PaKRbBr6 [P-31c, no. 163] by r²SCAN+rVV10 → valence band edge splitting ΔEv between spin channels 2.39 eV, absolute difference between majority- and minority-spin CBM energies 0.40 eV
Na3WF7 [Cm] by r²SCAN+U → valence band edge splitting ΔEv between spin channels 2.96 eV, absolute difference between majority- and minority-spin CBM energies 0.24 eV
Li2UCl6 [P-31c] by r²SCAN+rVV10 → valence band edge splitting ΔEv between spin channels 2.26 eV, absolute difference between majority- and minority-spin CBM energies 0.77 eV
UCrO4 [Pbcn, no. 60] by r²SCAN+U → valence band edge splitting ΔEv between spin channels 1.03 eV, absolute difference between majority- and minority-spin CBM energies 0.46 eV
MnEuLi3N3 [R-3, no. 148] by r2SCAN → valence band edge splitting ΔEv between spin channels 0.93 eV, absolute difference between majority- and minority-spin CBM energies 0.10 eV
Re2La10Br15 [P-1, no. 2] by r²SCAN+rVV10 → valence band edge splitting ΔEv between spin channels 0.10 eV, absolute difference between majority- and minority-spin CBM energies 0.05 eV
Am4OBr6 [P6_3mc, no. 186] by r²SCAN+rVV10 → valence band edge splitting ΔEv between spin channels 3.97 eV, absolute difference between majority- and minority-spin CBM energies 0.62 eV
Gd2BaCl8 [C2/m, no. 12] by r²SCAN+rVV10 → valence band edge splitting ΔEv between spin channels 0.03 eV, absolute difference between majority- and minority-spin CBM energies 0.80 eV
U2SrS5 [P2_1/c, no. 14] by r2SCAN → valence band edge splitting ΔEv between spin channels 0.90 eV, absolute difference between majority- and minority-spin CBM energies 0.84 eV
EuSr3N2Cl2 [Cm, no. 8] by r2SCAN → valence band edge splitting ΔEv between spin channels 2.05 eV, absolute difference between majority- and minority-spin CBM energies 0.14 eV
CrLiGe2O6 pyroxene by r²SCAN+U → valence band edge splitting ΔEv between spin channels 0.98 eV, absolute difference between majority- and minority-spin CBM energies 0.31 eV
EuRbPO4 [Pnma, no. 62] by r2SCAN → valence band edge splitting ΔEv between spin channels 4.40 eV, absolute difference between majority- and minority-spin CBM energies 0.39 eV
TiVO4 [P1] by r²SCAN+U → valence band edge splitting ΔEv between spin channels 1.46 eV, absolute difference between majority- and minority-spin CBM energies 0.48 eV
RuK3Cl6 [P2_1/c, no. 14] by r²SCAN+rVV10 → valence band edge splitting ΔEv between spin channels 0.37 eV, absolute difference between majority- and minority-spin CBM energies 1.26 eV
monoclinic K3FeC6N6 by r2SCAN → valence band edge splitting ΔEv between spin channels 0.59 eV, absolute difference between majority- and minority-spin CBM energies 3.22 eV
C5H11GdO8 [P2_1/m, no. 11] by r²SCAN+rVV10 → valence band edge splitting ΔEv between spin channels 0.11 eV, absolute difference between majority- and minority-spin CBM energies 0.29 eV
Co4YBaO7 [Cc, no. 9] by r²SCAN+U → valence band edge splitting ΔEv between spin channels 0.12 eV, absolute difference between majority- and minority-spin CBM energies 1.90 eV
FeYTlCl6 [C2, no. 5] by r²SCAN+U+rVV10 → valence band edge splitting ΔEv between spin channels 0.24 eV, absolute difference between majority- and minority-spin CBM energies 1.02 eV
LiTl2MnF6 [I4/mmm] by r²SCAN+U → valence band edge splitting ΔEv between spin channels 0.15 eV, absolute difference between majority- and minority-spin CBM energies 2.09 eV
CaVF6 [C2/m] by r²SCAN+U → valence band edge splitting ΔEv between spin channels 2.73 eV, absolute difference between majority- and minority-spin CBM energies 0.72 eV
V4CrNiO12 [P1, no. 1] by r²SCAN+U → valence band edge splitting ΔEv between spin channels 2.27 eV, absolute difference between majority- and minority-spin CBM energies 0.11 eV
ZnMnTi(PO4)3 [Cc] by r²SCAN+U → valence band edge splitting ΔEv between spin channels 1.01 eV, absolute difference between majority- and minority-spin CBM energies 0.98 eV
MgV4O8 [Cm] by r²SCAN+U → valence band edge splitting ΔEv between spin channels 2.53 eV, absolute difference between majority- and minority-spin CBM energies 1.34 eV
Pr4K2O2Cl9 [P2_1/m, no. 11] by r²SCAN+rVV10 → valence band edge splitting ΔEv between spin channels 4.47 eV, absolute difference between majority- and minority-spin CBM energies 0.00 eV
C12H32Br2CuO10 [P-1] by r²SCAN+rVV10 → valence band edge splitting ΔEv between spin channels 0.39 eV, absolute difference between majority- and minority-spin CBM energies 3.58 eV
Na2CuN4O12 [P2_1/c, no. 14] by r²SCAN+U → valence band edge splitting ΔEv between spin channels 0.41 eV, absolute difference between majority- and minority-spin CBM energies 1.49 eV
NpCsI4 [C2/c, no. 15] by r²SCAN+U → valence band edge splitting ΔEv between spin channels 0.48 eV, absolute difference between majority- and minority-spin CBM energies 0.80 eV
RhCs3F7 [P4/mbm, no. 127] by r2SCAN → valence band edge splitting ΔEv between spin channels 0.25 eV, absolute difference between majority- and minority-spin CBM energies 2.42 eV
FeMn3O8 [P6_3mc, no. 186] by r²SCAN+U → valence band edge splitting ΔEv between spin channels 0.22 eV, absolute difference between majority- and minority-spin CBM energies 0.90 eV
Sr2Ca2IrO6 [C2] by r2SCAN → valence band edge splitting ΔEv between spin channels 0.20 eV, absolute difference between majority- and minority-spin CBM energies 2.84 eV
Co3La2SrO9 [P1, no. 1] by r²SCAN+U → valence band edge splitting ΔEv between spin channels 0.06 eV, absolute difference between majority- and minority-spin CBM energies 0.63 eV
Mn2NiO6 [C2/m, no. 12] by r²SCAN+U+rVV10 → valence band edge splitting ΔEv between spin channels 0.17 eV, absolute difference between majority- and minority-spin CBM energies 0.37 eV